Calculated properties

Compound & Symmetry & System & Method & Remark & Result \\
\hline
a-C:H (36 at.% H, C$_{96}$H$_{54}$) & - & reaction C=C + HCl → C(Cl)-CH of one molecule with one C=C bond, mean over 3 typical bonds & r²SCAN on r²SCAN+rVV10 geometries & the same calculation in r2SCAN+rVV10 missed its lab check on reaction energies; the glass is a bond-switching model & energy of reaction from the separated gas molecule and glass, negative when energetically favored 1.46 eV \\
free-standing (011) slab of polar orthorhombic (Pca21) ZrO$_2$ with 8 cation layers & - & polar axis c, with 3 × (O added as a peroxide) on each face per 38 Å² cell & r²SCAN+rVV10 & not checked against measurements & eff. coordination no., cation layer 1 from the positive-polarization side 6.6 \\
cubic Y$_2$O$_3$ & Ia$\bar{3}$, No. 206 & Si substitutional on Y (Si$_\text{Y}$), charge +2, spin 1/2, on the Y site with 6 O at a mean 2.28 Å, about C1 symmetry, nucleus: Y with 6 O at 2.21 to 2.48 Å, 2.23 Å from the atom with the most spin & HSE06 & - & spin density integrated over the atom's Voronoi cell -0.013 electrons; site-projected net spin of s character (PAW sphere) -0.002 electrons; spin-up minus spin-down p occupation in the atom's PAW sphere -0.007 electrons; d-orbital spin population in the atom's PAW sphere -0.016 electrons \\
intermediate of the gas-phase reaction Hf(N(CH3)2)3Cp + Si(NH2)4 → Hf(N(CH3)2)2(NH2)Cp + Si(NH2)3(N(CH3)2) & - & singlet, with both the old and the new bonds; second reactant: a molecular model of an amino group; surface modeled: silicon nitride & PBE0-D3(BJ)//ωB97X-D3(BJ) & not checked against measurements & H$_{rel}$ (298 K, separated reactants as zero) -34.9 kJ mol⁻¹ \\